Simulation summary

compound; space group; system; functional; remark; result; measured
ZnTlAsSe; R3m, #160; -; PET-OMat-S (machine-learned potential); -; minimum optical phonon frequency ω_min at the Γ point (imaginary modes negative) 35.49 cm⁻¹; -
AlFBrI; R3m, #160; -; rVV10; -; atomic volume 22 Å³/atom; -
tantalum nitride; I4_1md, #109; +2.4% biaxial strain in the (001) plane; HSE; -; calculated VBM–CBM gap 1.1 eV; unstrained TaN (ε, hexagonal, P-62m): band gap = 0 eV (a metal, no gap)
LuInC3N6; R3, #146; -; r²SCAN; -; atomic volume 15 Å³/atom; -
Y3AgO6; P2/m, #10; on the lattice of La3AgO6; r²SCAN; doubtful; "average high-frequency dielectric constant 5.035; directionally averaged long-wavelength refractive index 2.244"; -
LaNiSn2Ge; I4mm, #107; -; r²SCAN; -; "ρ_calc 7.601 g/cc; ⟨d_NN⟩ 2.611 Å; a 4.641 Å; unit-cell edge length c 10.30 Å; ⟨d⟩ from the La site to its 17 NNs 3.489 Å"; -
Sr2AgP; R-3m, #166; -; GGA-PBEsol; -; effective mass of electrons 0.24 m_0; -
YTiP2; R-3m, #166; -; HSE; -; calculated VBM–CBM gap 0.0 eV; -